Relaxed structures from a DFT study of interstitial Cu at the Cd core of the Frank partial of interstitial type in CdTe (F-43m)

They can include metastable forms and reference structures, such as a clean host or a free molecule. Learned potentials proposed many of the starting structures, and made any amorphous part.

The defect in the dipole's cell (Cd312CuTe312, charge -1), relaxed in r2SCAN:
625
Lattice="24.1519 -24.6526 0.0031 23.9229 24.6526 -0.1369 0 0 18.5481" pbc="T T T"
Cd 36.145 -7.963 -0.051
Cd 38.912 -4.814 -0.087
Cd 30.88 -3.413 -0.053
Te 30.985 -0.527 -0.062
Cd 33.75 0.403 -0.089
Cd 25.379 0.453 -0.056
Te 25.323 3.311 -0.061
Te 33.556 3.356 -0.079
Cd 28.05 4.225 -0.075
Te 19.864 7.136 -0.06
Te 28.047 7.09 -0.086
Cd 22.588 8.011 -0.074
Cd 30.712 8.131 -0.099
Te 22.67 10.867 -0.086
Te 30.755 11.005 -0.11
Cd 25.363 11.795 -0.1
Cd 17.408 12.198 -0.076
Cd 33.295 12.325 -0.118
Te 25.409 14.64 -0.113
Cd 28.067 15.639 -0.12
Te 28.065 18.477 -0.129
Cd 27.921 -18.434 -0.025
Te 27.924 -15.618 -0.025
Cd 30.616 -14.765 -0.024
Te 14.693 -12.544 0.011
Te 30.629 -11.95 -0.031
Te 22.637 -11.827 -0.025
Cd 33.402 -11.351 -0.035
Cd 17.255 -11.264 -0.011
Cd 25.307 -10.843 -0.033
Te 9.504 -9.487 0.01
Te 33.363 -8.502 -0.046
Te 17.364 -8.419 -0.007
Cd 12.051 -8.169 0.028
Te 25.348 -8.006 -0.036
Cd 19.942 -7.165 -0.025
Cd 28.055 -7.096 -0.043
Cd 6.757 -5.103 0.019
Te 36.092 -5.096 -0.049
Te 19.975 -4.306 -0.024
Te 28.131 -4.248 -0.047
Cd 22.654 -3.304 -0.038
Te 6.701 -2.284 0.006
Cd 4.039 -1.394 -0.002
Te 22.644 -0.447 -0.045
Cd 36.971 0.077 0.006
Cd 17.059 0.307 -0.031
Te 17.018 3.317 0.022
Cd 19.747 4.25 -0.036
Te 11.856 8.548 0.027
Cd 14.699 8.762 -0.028
Te 14.638 11.627 -0.047
Te 12.22 -5.342 0.054
Cd 11.823 5.791 0.298
Cd 37.734 1.878 1.878
Te 8.073 1.55 2.014
Cd 40.52 -1.355 2.089
Cd 13.667 -1.043 2.095
Cd 45.458 2.38 2.133
Te 40.244 -5.81 2.21
Cd 42.994 -5.156 2.194
Te 16.009 -4.692 2.239
Te 43.128 -2.349 2.154
Cd 8.054 -1.248 2.235
Cd 29.537 0.418 2.241
Te 40.542 1.438 2.228
Cd 5.373 2.391 2.187
Te 29.45 3.292 2.248
Te 12.857 4.101 2.239
Cd 32.134 4.3 2.233
Te 37.421 4.629 2.246
Cd 40.022 5.782 2.179
Te 23.96 7.077 2.245
Te 32.102 7.204 2.216
Cd 26.664 8.014 2.23
Cd 34.579 8.652 2.17
Te 26.723 10.87 2.218
Te 18.638 11.081 2.245
Te 34.697 11.506 2.191
Cd 21.366 11.869 2.233
Cd 29.382 11.908 2.206
Te 21.399 14.709 2.216
Te 29.446 14.762 2.197
Cd 24.089 15.607 2.203
Cd 16.079 16.023 2.226
Cd 32.035 15.963 2.193
Te 24.088 18.442 2.183
Cd 26.739 19.422 2.185
Cd 24.081 23.224 2.16
Te 24.178 -23.257 2.276
Te 21.366 -19.455 2.297
Cd 23.993 -18.435 2.294
Te 16.023 -16.057 2.319
Te 31.921 -15.754 2.285
Te 23.949 -15.61 2.295
Cd 18.618 -14.893 2.307
Cd 26.608 -14.648 2.288
Te 34.686 -12.36 2.311
Te 18.659 -12.065 2.309
Cd 13.29 -11.766 2.329
Te 26.616 -11.822 2.29
Cd 29.32 -10.962 2.287
Cd 21.273 -10.923 2.295
Te 37.429 -9.066 2.27
Te 21.316 -8.079 2.293
Te 29.332 -8.132 2.283
Cd 15.947 -7.549 2.28
Cd 32.084 -7.429 2.273
Cd 23.989 -7.078 2.285
Te 8.217 -5.859 2.312
Te 32.089 -4.571 2.274
Te 24.039 -4.23 2.277
Cd 34.888 -4.009 2.314
Cd 18.567 -3.402 2.295
Cd 26.751 -3.314 2.27
Te 2.804 -2.394 2.323
Te 18.511 -0.518 2.292
Te 26.788 -0.46 2.262
Cd 21.22 0.465 2.267
Te 21.169 3.329 2.279
Cd 23.911 4.219 2.259
Cd 15.649 4.578 2.264
Te 5.046 5.202 2.274
Cd 7.694 6.093 2.281
Te 15.842 7.495 2.276
Cd 18.592 8.219 2.258
Cd 13.344 12.727 2.268
Te 13.429 -8.926 2.361
Cd 10.797 -4.605 2.368
Te 34.618 -1.098 2.367
Cd 10.538 9.471 2.377
Te 10.867 -1.768 2.464
Cd 36.884 -0.215 3.796
Te 39.001 -2.032 4.384
Cd 25.492 -22.247 4.546
Cd 38.885 -4.839 4.503
Cd 44.367 -1.427 4.499
Te 3.992 1.44 4.483
Te 44.342 1.384 4.516
Cd 8.97 2.357 4.543
Cd 35.765 5.084 4.511
Te 41.404 5.088 4.526
Cd 11.783 5.466 4.452
Te 28.045 7.087 4.547
Te 35.955 7.919 4.535
Cd 30.709 8.129 4.525
Cd 38.493 9.274 4.494
Te 22.675 10.867 4.549
Te 30.755 11.002 4.523
Cd 25.366 11.802 4.535
Cd 33.294 12.323 4.501
Te 25.417 14.65 4.52
Cd 20.107 15.707 4.536
Cd 28.076 15.653 4.512
Te 20.117 18.531 4.525
Te 28.093 18.494 4.493
Cd 22.801 19.411 4.511
Te 22.845 22.241 4.496
Te 25.291 -19.422 4.603
Cd 20.097 -18.514 4.635
Cd 27.93 -18.449 4.596
Te 20.01 -15.707 4.63
Te 27.916 -15.63 4.601
Cd 30.604 -14.774 4.587
Cd 22.641 -14.652 4.619
Te 14.693 -12.54 4.644
Te 30.622 -11.959 4.606
Te 22.631 -11.824 4.619
Cd 33.387 -11.33 4.631
Cd 17.248 -11.239 4.617
Cd 25.303 -10.851 4.613
Te 9.503 -9.487 4.65
Te 33.356 -8.493 4.604
Te 17.34 -8.393 4.601
Te 25.335 -8.015 4.61
Cd 36.145 -7.987 4.601
Cd 19.933 -7.181 4.611
Cd 28.041 -7.116 4.608
Cd 6.786 -5.071 4.607
Te 36.079 -5.119 4.648
Te 19.977 -4.321 4.597
Te 28.093 -4.27 4.601
Cd 14.692 -3.945 4.631
Cd 30.841 -3.452 4.595
Cd 22.652 -3.31 4.592
Te 6.809 -2.241 4.574
Cd 4.121 -1.38 4.613
Te 30.813 -0.561 4.632
Te 22.637 -0.454 4.581
Cd 17.111 0.405 4.62
Cd 25.365 0.451 4.574
Cd 41.718 2.299 4.618
Te 25.317 3.307 4.579
Te 33.531 3.304 4.558
Te 16.973 3.357 4.582
Cd 19.73 4.25 4.587
Cd 28.04 4.223 4.562
Te 8.971 5.161 4.604
Te 19.863 7.137 4.579
Cd 22.589 8.01 4.565
Te 11.84 8.309 4.629
Cd 14.65 8.726 4.578
Te 14.602 11.588 4.585
Cd 17.377 12.162 4.564
Te 17.366 14.998 4.55
Cd 12.03 -8.128 4.679
Te 14.585 -1.088 4.682
Cd 33.535 0.296 4.706
Te 12.137 -5.293 4.753
Te 11.711 1.757 4.947
Cd 11.56 -1.102 5.089
Cd 37.724 2.021 5.137
Cd 40.374 -1.324 6.736
Te 40.205 -5.79 6.84
Cd 42.95 -5.129 6.83
Te 43.005 -2.311 6.791
Te 7.665 1.396 6.805
Te 40.151 1.459 6.801
Cd 45.605 2.387 6.813
Cd 39.929 5.768 6.817
Cd 34.515 8.704 6.83
Te 34.678 11.54 6.834
Cd 29.38 11.908 6.838
Te 29.438 14.762 6.832
Cd 24.094 15.604 6.84
Cd 32.022 15.971 6.824
Te 24.111 18.441 6.826
Cd 26.767 19.423 6.814
Cd 24.123 23.235 6.803
Te 24.31 -23.244 6.915
Te 21.411 -19.456 6.946
Te 29.197 -19.405 6.928
Cd 24.03 -18.424 6.927
Te 31.903 -15.719 6.919
Te 23.973 -15.601 6.933
Cd 18.593 -14.902 6.939
Cd 26.635 -14.64 6.927
Te 34.692 -12.411 6.926
Te 18.637 -12.068 6.94
Te 26.637 -11.812 6.928
Cd 21.254 -10.931 6.937
Cd 29.34 -10.937 6.925
Te 37.431 -9.091 6.909
Te 21.3 -8.085 6.934
Te 29.376 -8.102 6.921
Cd 15.975 -7.608 6.95
Cd 32.131 -7.352 6.922
Cd 23.972 -7.083 6.926
Te 16.094 -4.758 6.933
Te 32.167 -4.486 6.911
Te 24.015 -4.235 6.922
Cd 34.937 -3.736 6.931
Cd 18.613 -3.387 6.918
Cd 26.727 -3.325 6.92
Te 2.846 -2.39 6.924
Te 35.073 -0.828 6.948
Te 18.553 -0.51 6.917
Te 26.722 -0.469 6.924
Cd 29.44 0.425 6.941
Cd 21.249 0.471 6.904
Cd 5.057 2.439 6.883
Te 21.158 3.334 6.907
Te 29.432 3.296 6.892
Cd 23.899 4.22 6.895
Cd 32.121 4.293 6.861
Te 37.38 4.415 6.851
Cd 7.708 6.143 6.911
Te 23.962 7.077 6.881
Te 32.08 7.2 6.853
Te 15.815 7.482 6.912
Cd 26.665 8.016 6.863
Cd 18.585 8.215 6.897
Cd 10.539 9.401 6.921
Te 26.722 10.87 6.852
Te 18.632 11.074 6.885
Cd 21.364 11.863 6.866
Cd 13.343 12.706 6.91
Te 21.403 14.705 6.853
Cd 16.075 16.039 6.864
Te 15.99 -16.072 6.96
Cd 13.293 -11.778 6.963
Te 13.44 -8.943 6.978
Te 8.157 -5.851 6.954
Cd 8.066 -1.416 6.956
Cd 15.914 4.533 6.973
Cd 10.691 -4.531 7.085
Te 12.981 4.71 7.105
Te 10.74 -1.762 7.6
Te 12.006 2.127 7.659
Te 14.54 -0.92 8.825
Cd 9.215 2.518 8.808
Cd 37.633 2.267 8.925
Te 39.072 -2.05 9.129
Cd 44.313 -1.43 9.122
Te 44.258 1.388 9.078
Cd 41.621 2.312 9.071
Te 41.39 5.098 9.122
Te 35.96 7.943 9.137
Te 28.069 18.477 9.145
Te 20.116 18.552 9.14
Cd 22.802 19.43 9.134
Te 22.813 22.263 9.108
Cd 22.637 -14.657 9.248
Te 30.629 -11.95 9.247
Cd 33.401 -11.354 9.246
Cd 25.305 -10.849 9.244
Te 33.36 -8.505 9.235
Te 25.342 -8.012 9.241
Cd 36.142 -7.98 9.22
Cd 28.048 -7.11 9.236
Te 36.083 -5.11 9.202
Cd 38.891 -4.854 9.183
Te 28.108 -4.262 9.234
Cd 14.669 -3.762 9.162
Cd 30.855 -3.448 9.228
Cd 22.649 -3.308 9.249
Te 30.862 -0.555 9.247
Te 22.625 -0.451 9.242
Cd 17.061 0.307 9.244
Cd 33.575 0.309 9.166
Te 3.939 1.425 9.246
Te 25.307 3.311 9.22
Te 33.526 3.318 9.184
Cd 19.748 4.249 9.239
Cd 28.028 4.231 9.208
Cd 35.731 5.133 9.183
Te 9.052 5.257 9.222
Te 19.864 7.136 9.214
Te 28.034 7.094 9.188
Cd 22.589 8.01 9.199
Cd 30.696 8.136 9.167
Cd 14.701 8.759 9.245
Cd 38.511 9.289 9.159
Te 22.672 10.866 9.186
Te 30.749 11.009 9.158
Te 14.641 11.625 9.225
Cd 25.364 11.794 9.172
Cd 17.41 12.202 9.205
Cd 33.28 12.343 9.151
Te 25.412 14.64 9.159
Te 17.374 15.036 9.191
Cd 28.069 15.639 9.153
Cd 20.118 15.728 9.166
Cd 25.464 -22.225 9.279
Te 25.29 -19.404 9.258
Cd 20.094 -18.513 9.254
Cd 27.928 -18.432 9.252
Te 20.002 -15.706 9.255
Te 27.925 -15.616 9.253
Cd 30.617 -14.765 9.254
Te 14.685 -12.528 9.295
Te 22.635 -11.828 9.25
Cd 17.254 -11.26 9.273
Te 9.499 -9.473 9.28
Te 17.361 -8.416 9.272
Cd 12.051 -8.165 9.301
Cd 19.94 -7.167 9.257
Te 12.221 -5.339 9.327
Cd 6.762 -5.105 9.291
Te 19.97 -4.307 9.256
Te 6.704 -2.286 9.279
Cd 4.043 -1.395 9.274
Cd 25.351 0.455 9.258
Te 17.019 3.317 9.296
Te 11.858 8.547 9.302
Cd 36.888 -0.296 9.373
Cd 11.825 5.791 9.572
Te 8.081 1.55 11.288
Cd 13.671 -1.04 11.371
Te 40.394 1.419 11.435
Cd 45.455 2.387 11.423
Te 37.394 4.486 11.419
Cd 24.083 23.226 11.436
Te 37.433 -9.071 11.539
Te 40.221 -5.777 11.512
Cd 42.976 -5.145 11.471
Te 16.008 -4.688 11.517
Te 32.159 -4.505 11.546
Te 43.044 -2.332 11.464
Cd 40.407 -1.381 11.536
Cd 8.058 -1.248 11.506
Te 35.033 -0.999 11.535
Cd 5.384 2.394 11.464
Te 29.441 3.305 11.525
Te 12.857 4.1 11.514
Cd 23.908 4.223 11.545
Cd 32.115 4.322 11.491
Cd 15.649 4.579 11.539
Cd 39.962 5.734 11.465
Te 23.957 7.079 11.521
Te 32.088 7.223 11.481
Cd 26.66 8.019 11.509
Cd 18.593 8.22 11.533
Cd 34.542 8.7 11.467
Te 26.723 10.873 11.492
Te 18.64 11.082 11.522
Te 34.681 11.544 11.467
Cd 21.369 11.87 11.505
Cd 29.382 11.909 11.481
Cd 13.348 12.724 11.54
Te 21.402 14.71 11.485
Te 29.448 14.763 11.47
Cd 24.092 15.606 11.476
Cd 32.036 15.966 11.471
Cd 16.076 16.053 11.517
Te 24.09 18.441 11.456
Cd 26.742 19.422 11.459
Te 24.173 -23.254 11.551
Te 21.378 -19.449 11.581
Cd 24.003 -18.424 11.575
Te 16.016 -16.096 11.601
Te 31.924 -15.751 11.562
Te 23.956 -15.6 11.572
Cd 18.607 -14.91 11.584
Cd 26.615 -14.632 11.565
Te 34.689 -12.357 11.59
Te 18.659 -12.077 11.584
Cd 13.286 -11.752 11.617
Te 26.631 -11.805 11.566
Cd 21.271 -10.927 11.572
Cd 29.335 -10.932 11.563
Te 13.425 -8.915 11.639
Te 21.321 -8.081 11.57
Te 29.366 -8.099 11.558
Cd 15.946 -7.545 11.559
Cd 32.121 -7.371 11.553
Cd 23.994 -7.075 11.566
Te 8.219 -5.857 11.587
Cd 10.799 -4.604 11.642
Te 24.05 -4.226 11.559
Cd 34.964 -3.93 11.558
Cd 18.566 -3.4 11.575
Cd 26.763 -3.307 11.564
Te 2.804 -2.394 11.596
Te 18.508 -0.516 11.572
Te 26.798 -0.452 11.561
Cd 29.544 0.434 11.605
Cd 21.214 0.468 11.557
Te 21.167 3.331 11.557
Te 5.052 5.205 11.551
Cd 7.699 6.096 11.556
Te 15.843 7.496 11.551
Te 10.87 -1.766 11.738
Cd 10.541 9.473 11.652
Cd 37.618 1.682 12.156
Cu 36.569 -0.259 13.577
Te 38.723 -1.899 13.722
Cd 11.785 5.466 13.726
Cd 25.497 -22.242 13.815
Cd 38.881 -4.705 13.791
Te 6.816 -2.242 13.846
Cd 44.363 -1.423 13.773
Te 3.995 1.441 13.754
Te 44.283 1.387 13.767
Cd 41.617 2.235 13.829
Cd 8.972 2.358 13.819
Te 33.561 3.429 13.805
Te 41.382 5.042 13.782
Cd 35.903 5.117 13.802
Te 28.044 7.096 13.825
Cd 22.589 8.012 13.842
Te 35.974 7.951 13.775
Cd 30.708 8.136 13.809
Cd 38.508 9.289 13.78
Te 22.677 10.869 13.822
Te 30.754 11.009 13.799
Cd 25.369 11.803 13.811
Cd 17.376 12.168 13.838
Cd 33.291 12.332 13.794
Te 25.42 14.649 13.793
Te 17.366 15.004 13.827
Cd 20.109 15.705 13.806
Cd 28.08 15.651 13.787
Te 20.115 18.527 13.788
Te 28.097 18.492 13.766
Cd 22.797 19.41 13.782
Te 22.837 22.241 13.764
Te 25.298 -19.417 13.88
Cd 20.061 -18.527 13.904
Cd 27.935 -18.441 13.872
Te 20.004 -15.717 13.904
Te 27.919 -15.623 13.876
Cd 30.606 -14.765 13.862
Cd 22.633 -14.651 13.894
Te 14.704 -12.531 13.919
Te 30.625 -11.948 13.881
Te 22.64 -11.821 13.893
Cd 33.387 -11.317 13.905
Cd 17.259 -11.235 13.893
Cd 25.311 -10.835 13.888
Te 9.5 -9.48 13.931
Te 33.358 -8.478 13.881
Te 17.347 -8.39 13.876
Te 25.363 -7.996 13.884
Cd 36.15 -7.994 13.869
Cd 19.94 -7.177 13.887
Cd 28.071 -7.08 13.882
Cd 6.789 -5.072 13.883
Te 36.086 -5.131 13.888
Te 19.984 -4.317 13.873
Te 28.16 -4.229 13.877
Cd 14.691 -3.942 13.908
Cd 30.915 -3.388 13.874
Cd 22.66 -3.304 13.871
Cd 4.129 -1.378 13.881
Te 31.054 -0.496 13.87
Te 22.649 -0.448 13.862
Cd 17.108 0.408 13.897
Cd 25.378 0.457 13.872
Cd 33.803 0.514 13.874
Te 25.325 3.314 13.859
Te 16.972 3.36 13.858
Cd 28.049 4.234 13.853
Cd 19.728 4.252 13.865
Te 8.973 5.162 13.879
Te 19.863 7.138 13.854
Te 11.842 8.309 13.903
Cd 14.652 8.728 13.853
Te 14.602 11.59 13.861
Cd 12.027 -8.122 13.96
Te 12.134 -5.288 14.031
Te 14.583 -1.085 13.96
Te 11.712 1.757 14.224
Cd 11.558 -1.102 14.364
Cd 37.58 1.648 15.012
Cd 40.344 -1.425 15.978
Cd 45.583 2.39 16.046
Te 40.197 -5.764 16.102
Cd 42.953 -5.148 16.103
Te 43.002 -2.335 16.053
Te 35.3 -0.758 16.116
Te 7.664 1.396 16.079
Te 40.235 1.37 16.101
Te 37.355 4.316 16.081
Cd 39.852 5.687 16.058
Te 32.095 7.224 16.126
Cd 26.669 8.019 16.146
Cd 34.561 8.684 16.109
Te 26.723 10.873 16.13
Te 34.689 11.528 16.109
Cd 21.366 11.861 16.139
Cd 29.383 11.907 16.12
Te 21.406 14.701 16.122
Te 29.439 14.761 16.11
Cd 24.096 15.603 16.112
Cd 32.022 15.97 16.109
Cd 16.068 16.066 16.129
Te 24.113 18.438 16.093
Cd 26.768 19.423 16.085
Cd 24.136 23.239 16.058
Te 24.295 -23.24 16.17
Te 21.402 -19.451 16.208
Te 29.199 -19.405 16.202
Cd 24.019 -18.419 16.197
Te 15.991 -16.129 16.227
Te 31.905 -15.717 16.191
Te 23.975 -15.595 16.205
Cd 18.574 -14.922 16.214
Cd 26.636 -14.628 16.2
Te 34.694 -12.407 16.196
Te 18.642 -12.081 16.212
Cd 13.296 -11.778 16.238
Te 26.649 -11.798 16.202
Cd 21.256 -10.932 16.21
Cd 29.351 -10.91 16.199
Te 37.43 -9.084 16.186
Te 21.313 -8.083 16.206
Te 29.404 -8.072 16.196
Cd 15.976 -7.608 16.222
Cd 32.158 -7.297 16.197
Cd 23.985 -7.072 16.196
Te 8.156 -5.851 16.233
Te 16.095 -4.757 16.207
Te 32.244 -4.425 16.19
Te 24.042 -4.222 16.192
Cd 35.046 -3.722 16.18
Cd 18.614 -3.385 16.19
Cd 26.757 -3.302 16.185
Te 2.855 -2.391 16.19
Cd 8.065 -1.416 16.232
Te 18.554 -0.508 16.191
Te 26.813 -0.448 16.18
Cd 29.571 0.422 16.168
Cd 21.249 0.475 16.179
Cd 5.056 2.439 16.156
Te 21.161 3.338 16.182
Te 29.468 3.3 16.16
Cd 23.904 4.225 16.172
Cd 32.15 4.324 16.152
Cd 15.912 4.535 16.249
Cd 7.71 6.145 16.186
Te 23.964 7.081 16.158
Te 15.814 7.484 16.187
Cd 18.584 8.214 16.171
Cd 10.54 9.405 16.193
Te 18.633 11.073 16.155
Cd 13.345 12.714 16.185
Te 13.441 -8.943 16.252
Cd 10.689 -4.529 16.364
Te 12.98 4.711 16.381
Te 10.739 -1.76 16.876
Te 12.006 2.128 16.936
Te 14.539 -0.922 18.098
Cd 9.212 2.518 18.084
Cd 44.349 -1.419 18.347
Te 44.279 1.394 18.33
Cd 14.668 -3.764 18.436
Te 38.993 -2.014 18.383
Cd 41.626 2.31 18.364
Cd 35.9 5 18.422
Te 41.372 5.095 18.366
Te 35.989 7.873 18.399
Cd 38.495 9.267 18.407
Te 17.375 15.03 18.445
Cd 20.121 15.715 18.438
Te 20.125 18.536 18.408
Cd 22.806 19.428 18.402
Te 22.842 22.259 18.364
Cd 25.449 -22.229 18.538
Te 25.283 -19.407 18.524
Cd 20.07 -18.52 18.516
Te 20.002 -15.709 18.527
Cd 22.634 -14.657 18.52
Te 3.928 1.426 18.514
Te 9.051 5.257 18.496
